[r2SCAN] ZrGe2 [Cmcm]: density of electronic states g(E) within roughly 0.4 eV on either side of the Fermi level = 0.278 states/eV per atom
[LDA] Ni3Cu [C2/m]: density of electronic states g(E) within roughly 0.4 eV on either side of the Fermi level = 1.427 states/eV per atom, spin polarisation in the vicinity of the Fermi level = -46.90 %, largest local magnetic moment (spin contribution) = 0.472 Bohr magnetons
[LDA] tetragonal TaNb3Ni4 [I4mm]: density of electronic states g(E) within roughly 0.4 eV on either side of the Fermi level = 0.686 states/eV per atom
[MS1] tetragonal FePdNi2 [P4/mmm]: density of electronic states g(E) within roughly 0.4 eV on either side of the Fermi level = 0.624 states/eV per atom, spin polarisation in the vicinity of the Fermi level = -59.07 %, largest local magnetic moment (spin contribution) = 3.262 Bohr magnetons
[vdW-DF3-opt1] hexagonal YPtNiIn [P63mc]: density of electronic states g(E) within roughly 0.4 eV on either side of the Fermi level = 0.597 states/eV per atom
[SOGGA] AuIn2 [P63/mmc]: density of electronic states g(E) within roughly 0.4 eV on either side of the Fermi level = 0.372 states/eV per atom
[TPSS] cubic Ti3Zn [Pm-3m]: density of electronic states g(E) within roughly 0.4 eV on either side of the Fermi level = 1.205 states/eV per atom
[PBEsol] monoclinic Cr2TiTe4 [C2/m]: density of electronic states g(E) within roughly 0.4 eV on either side of the Fermi level = 0.630 states/eV per atom, spin polarisation in the vicinity of the Fermi level = 28.89 %, largest local magnetic moment (spin contribution) = 3.029 Bohr magnetons
[r2SCAN] FePtCo2Mn4Pd4 [P1], 2 + 2 superlattice (remark: not the ground state): density of electronic states g(E) within roughly 0.4 eV on either side of the Fermi level = 0.564 states/eV per atom, spin polarisation in the vicinity of the Fermi level = -50.07 %, largest local magnetic moment (spin contribution) = 4.075 Bohr magnetons
[LDA] TaFe2Ni2Zn [Imm2], 1 + 1 superlattice: density of electronic states g(E) within roughly 0.4 eV on either side of the Fermi level = 1.082 states/eV per atom, largest local magnetic moment (spin contribution) = 0.000 Bohr magnetons, spin polarisation in the vicinity of the Fermi level = -22.89 %
[BEEF-vdW] D022 VPd3: density of electronic states g(E) within roughly 0.4 eV on either side of the Fermi level = 0.930 states/eV per atom, spin polarisation in the vicinity of the Fermi level = 30.43 %, largest local magnetic moment (spin contribution) = 0.692 Bohr magnetons
[r²SCAN+SOC] BaAg2ZnSi [Imm2]: density of electronic states g(E) within roughly 0.4 eV on either side of the Fermi level = 0.320 states/eV per atom